{"formula": "La3Rh9P2", "sg": "P-3m1", "case": "As substituting for P, 1 in 4", "xc": "r²SCAN", "cell parameter a [Å]": 6.179, "c lattice constant [Å]": 7.452, "average distance from the dopant site to its 6 nearest neighbors [Å]": 2.381, "volumetric strain based on volume per atom [%]": 1.323}
{"formula": "Ir5ZnAl4", "sg": "P4/mmm", "xc": "r²SCAN+D3(BJ)", "heat of formation [eV atom⁻¹]": -0.9}
{"formula": "Cu2SiO3", "sg": "Cmc21", "case": "(110) surface plane, 14.0 Å thick", "xc": "HSE06", "γ_surf [J m⁻²]": 0.5}
{"formula": "Ti3Pd5", "sg": "Ibam", "xc": "r²SCAN", "cell parameter a [Å]": 5.410, "b lattice parameter [Å]": 10.90, "c lattice constant [Å]": 8.269}
{"formula": "Bi5S8", "sg": "F-43m", "xc": "BEEF-vdW", "D(E) averaged from about 0.4 eV below to about 0.4 eV above E_F [states/eV per atom]": 0.335}
{"formula": "Sc3InGa4O12", "sg": "C2/m", "xc": "r²SCAN", "electron band mass [m0]": 0.35}
{"formula": "RuRh2Pt", "sg": "I-4m2", "case": "(100) surface plane, 9.5 Å thick", "xc": "r²SCAN", "average nearest-neighbor distance ⟨d_NN⟩ [Å]": 2.635, "slab thickness between the outermost nuclei [Å]": 7.557, "shortest interatomic distance [Å]": 2.600}
{"formula": "Ti4TaN4", "sg": "I4/m", "case": "(100) surface plane, 13.3 Å thick", "xc": "GAM", "remark": "doubtful: it includes the strain energy of another functional's geometry", "γ_surf [J m⁻²]": 2.1}
{"formula": "Sc5SbBi4", "sg": "Immm", "case": "neutral Sc vacancy (site 1 of 3), supercell of 30 atoms", "xc": "PBEsol", "D(E) averaged from about 0.4 eV below to about 0.4 eV above E_F [states/eV per atom]": 0.355}
{"formula": "Mn4AlSnC2", "sg": "P-6m2", "case": "(11-20) surface plane, 7.3 Å thick", "xc": "r²SCAN", "remark": "not the ground state", "net spin moment [μB/atom]": 1.4}
{"formula": "LaYSiO5", "sg": "Pc", "case": "Sb replacing Si (site 1 of 2), on 1 of 4 sublattice sites", "xc": "PBEsol", "net magnetic moment of the simulation cell (spin only) [μB]": 1, "maximum atom-resolved spin moment [μB]": 0.201}
{"formula": "Ba2FeNbO6", "sg": "Fm-3m", "case": "neutral Fe vacancy, 40-atom cell", "xc": "LAK", "remark": "not the ground state", "net magnetic moment of the simulation cell (spin only) [μB]": 14.09, "maximum atom-resolved spin moment [μB]": 3.857}
{"formula": "BiNO4", "sg": "Aem2", "case": "nanosheet, 2-layer", "xc": "rVV10", "conduction band minimum below the vacuum level [eV]": 5.5}
{"formula": "SrY2Sn9", "sg": "P4/mmm", "case": "Al substituting for Sn (site 1 of 4), 1 in 18", "xc": "HSE06", "D(E) averaged from about 0.4 eV below to about 0.4 eV above E_F [states/eV per atom]": 0.402}
{"formula": "Ta2Mn3Ni", "sg": "P63/mmc", "xc": "PBEsol", "B_0 [GPa]": 274}
{"formula": "AlVO4", "sg": "F-43m", "case": "Ge replacing Al, 12.5% Ge doping", "xc": "r²SCAN", "cell parameter a [Å]": 7.964, "average distance from the dopant site to its 4 nearest neighbors [Å]": 1.725, "volumetric strain based on volume per atom [%]": 0.528}
{"formula": "RaCd2P2", "sg": "I4/mmm", "xc": "PET-MAD-S 1.6 (machine-learned potential)", "lowest optical-branch frequency at the BZ center (negative for an imaginary mode) [cm-1]": 37.16}
{"formula": "Ca2Al2Se5", "sg": "P-3m1", "xc": "OFR2", "calculated largest gap near E_F [eV]": 0.982, "calculated energy of the lowest unoccupied state relative to the highest occupied state [eV]": 0.982}
{"formula": "TiSn2", "sg": "Fddd", "case": "(010) surface plane, 9.7 Å thick", "xc": "PET-OMAD-S (machine-learned potential)", "γ_surf [J m⁻²]": 1.1}
{"formula": "Ti3GeN", "sg": "Cmcm", "case": "neutral N self-interstitial, 30 atoms per supercell, pure elements as reference", "xc": "r²SCAN+rVV10", "defect formation enthalpy ΔH_f [eV]": -0.1}
{"formula": "CuInHfSe4", "sg": "Imma", "case": "neutral Se vacancy (next to 1 Cu, 1 Hf and 2 In), 28 atoms per supercell, pure elements as reference", "xc": "BEEF-vdW", "defect formation enthalpy ΔH_f [eV]": 2.2}
{"formula": "V4AgGaC2", "sg": "P-6m2", "case": "(11-20) surface plane, 4.3 Å thick", "xc": "HSE06", "calculated E_g [eV]": 0.0}
{"formula": "CdHgOSe", "sg": "Pca21", "xc": "MACE-MPA-0 (machine-learned potential)", "B_0 [GPa]": 63}
{"formula": "Ag2Sn2SiGeSe8", "sg": "C2", "xc": "PBEsol", "mean atomic volume [Å³/atom]": 28}
{"formula": "SrCuBiSe3", "sg": "P21/m", "case": "(010) surface, 6.1 Å film", "xc": "HSE06", "average nearest-neighbor distance ⟨d_NN⟩ [Å]": 2.616, "slab thickness between the outermost nuclei [Å]": 4.740, "shortest interatomic distance [Å]": 2.380}
{"formula": "TaSn3S6Se2", "case": "nanosheet", "xc": "HSE06", "D(E) averaged from about 0.4 eV below to about 0.4 eV above E_F [states/eV per atom]": 0.125}
{"formula": "FePtPdNi5", "sg": "Amm2", "case": "Au replacing Pt, on 1 of 4 sublattice sites", "xc": "PBEsol", "D(E) averaged from about 0.4 eV below to about 0.4 eV above E_F [states/eV per atom]": 1.179, "net magnetic moment of the simulation cell (spin only) [μB]": 26.24, "maximum atom-resolved spin moment [μB]": 2.969}
{"formula": "KGeNO", "sg": "Pca21", "xc": "HISS+SOC", "calculated smallest valence-to-conduction band gap at the same k-point [eV]": 5.397}
{"formula": "Cd5S2Se3", "sg": "C2", "case": "(100) surface, 9.5 Å film", "xc": "LDA", "E_vac − E_VBM [eV]": 5.7}
{"formula": "YScCS", "sg": "R3m", "case": "Pb replacing Y, on 1 of 13 sublattice sites", "xc": "PBEsol", "calculated energy of the lowest unoccupied state relative to the highest occupied state [eV]": 0.000}
{"formula": "Cs2KAu3C6", "sg": "C2/m", "xc": "r²SCAN", "electron band mass [m0]": 0.38}
{"formula": "ThOHCl", "sg": "R-3m", "case": "nanosheet, 3-layer", "xc": "LDA", "conduction band minimum below the vacuum level [eV]": 4.2}